{"formula": "MgMn4Ge3", "sg": "P4mm", "xc": "DFT-r2SCAN", "atomic volume [Å3/atom]": 16.7}
{"formula": "Pd9Pb", "sg": "Cmmm", "xc": "DFT-r2SCAN", "atomic volume [Å3/atom]": 15.7}
{"formula": "Mg4Mo2O9", "sg": "C2/c", "xc": "r²SCAN+U", "remark": "not an altermagnet", "transport spin polarization for the optimal current direction [%]": 0.00, "largest altermagnetic splitting between spin-up and spin-down bands [eV]": 0.00, "mean altermagnetic band splitting [eV]": 0.000}
{"formula": "NaBaAlWO6", "sg": "P63mc", "xc": "DFT-r2SCAN", "bulk elastic modulus [GPa]": 122}
{"formula": "Ca7B2", "sg": "P4/mmm", "xc": "DFT-r2SCAN", "formation enthalpy [eV per atom]": -0.11}
{"formula": "Cs4BaAu6", "sg": "R-3c", "xc": "DFT-r2SCAN", "formation enthalpy [eV per atom]": -0.38}
{"formula": "Ti3Ni5B2", "sg": "P4/mbm", "xc": "DFT-r2SCAN", "bulk elastic modulus [GPa]": 206}
{"formula": "MnCu2", "sg": "P-3m1", "xc": "DFT-r2SCAN", "atomic volume [Å3/atom]": 12.4}
{"formula": "NiAuTe", "sg": "C2/m", "case": "no spin", "xc": "r²SCAN+rVV10", "density [g/cm³]": 11.78, "cohesive energy per atom [eV per atom]": 3.85, "DOS at EF [per eV per atom]": 0.48}
{"formula": "orthorhombic BeSiN2", "sg": "Pna21", "xc": "DFT-r2SCAN", "computed Eg (direct) [eV]": 5.96}
{"formula": "TiVN2", "sg": "R-3m", "case": "ISPIN = 1", "xc": "DFT-r2SCAN", "density [g/cm³]": 5.83, "cohesive energy per atom [eV per atom]": 6.29, "DOS at EF [per eV per atom]": 0.539}
{"formula": "Cu2SnO4", "sg": "I41/amd", "xc": "r²SCAN+U", "elastic shear modulus [GPa]": 41, "modulus of elasticity [GPa]": 110}
{"formula": "Ag24Au5", "sg": "I-43m", "xc": "DFT-r2SCAN", "magnetic moment per atom [μ_B/atom]": 0.00}
{"formula": "YAu3P2", "sg": "Cm", "xc": "r²SCAN+rVV10", "atomic volume [Å3/atom]": 21.3}
{"formula": "Mg2BeSi3N6", "sg": "Pna21", "xc": "DFT-r2SCAN", "atomic volume [Å3/atom]": 9.8}
{"formula": "ZrTiVMnGe2", "sg": "Pmc21", "xc": "DFT-r2SCAN", "atomic volume [Å3/atom]": 16.2}
{"formula": "V3O4", "sg": "P2/c", "xc": "r²SCAN+U", "atomic volume [Å3/atom]": 10.6}
{"formula": "Y2AgNiO5", "sg": "Pna21", "xc": "r²SCAN+U", "magnetic moment per atom [μ_B/atom]": 0.00}
{"formula": "Ruddlesden–Popper Sr3V2O7", "sg": "I4/mmm", "xc": "G0W0 from HSE06", "smallest direct QP gap between same-spin bands from one-shot GW on HSE06 [eV]": 2.43, "splitting between majority- and minority-spin conduction band edges in HSE06-based G0W0 [eV]": 0.00, "HSE06+G0W0 band gap [eV]": 2.27, "VBM exchange splitting ΔEex (G₀W₀/HSE06) [eV]": 0.00}
{"formula": "NiMn2O4 (nickel manganite)", "sg": "Cm", "xc": "r²SCAN+U", "computed band-gap energy [eV]": 0.13}
{"formula": "SnGe", "sg": "C2/m", "xc": "DFT-r2SCAN", "magnetic moment per atom [μ_B/atom]": 0.00}
{"formula": "Fe3Co2Ga3", "sg": "R3m", "xc": "DFT-r2SCAN", "atomic volume [Å3/atom]": 12.1}
{"formula": "WMo3N6", "sg": "R3", "xc": "DFT-r2SCAN", "computed band-gap energy [eV]": 0.00}
{"formula": "Ni2Ge3O8", "sg": "R-3m", "xc": "r²SCAN+U", "magnetic moment per atom [μ_B/atom]": 0.00}
{"formula": "GaRuNbO6", "sg": "P2/c", "xc": "DFT-r2SCAN", "density [g/cm³]": 6.29, "decomposition energy (negative if stable) [meV per atom]": 28, "cohesive energy per atom [eV per atom]": 5.70, "DOS at EF [per eV per atom]": 0.09}
{"formula": "LaMg2GaO5", "sg": "P1", "xc": "DFT-r2SCAN", "formation enthalpy [eV per atom]": -2.90}
{"formula": "PbSc2Se4", "sg": "Pnma", "xc": "r²SCAN+rVV10", "density [g/cm³]": 5.97, "decomposition energy (negative if stable) [meV per atom]": 5, "cohesive energy per atom [eV per atom]": 4.79, "expt.": "PbSc2Se4 (orthorhombic): density = 5.9808 g/cm³ (calculated from lattice parameters, X-ray diffraction)"}
{"formula": "Pd3Ge2O5", "sg": "Cmmm", "xc": "DFT-r2SCAN", "density [g/cm³]": 7.30, "decomposition energy (negative if stable) [meV per atom]": 249, "cohesive energy per atom [eV per atom]": 4.39, "DOS at EF [per eV per atom]": 0.22}
{"formula": "Y4B3", "sg": "P-31m", "xc": "DFT-r2SCAN", "remark": "the magnetic order is undecided", "magnetic moment per atom [μ_B/atom]": 0.03}
{"formula": "MgZr2SnO6", "sg": "P21/c", "xc": "r²SCAN+rVV10", "formation enthalpy [eV per atom]": -3.11}
{"formula": "LiLu(NO3)3Cl", "sg": "P1", "case": "(121) surface plane", "xc": "DFT-r2SCAN", "remark": "perhaps lowered by a distortion", "surface energy per unit area [J m-2]": 0.11}
{"formula": "Sr2MnAuTe2F3", "sg": "R-3m", "xc": "r²SCAN+rVV10", "formation enthalpy [eV per atom]": -2.41}